First-principles data

| formula | method | remark | formation energy of the Ti self-interstitial [eV] |
|---|---|---|---|
| titanium self-diffusion along the symmetric [1-210] tilt grain boundary on the (10-11) plane in hcp Ti | r2SCAN meta-GGA | this method missed its lab check | 1.89 |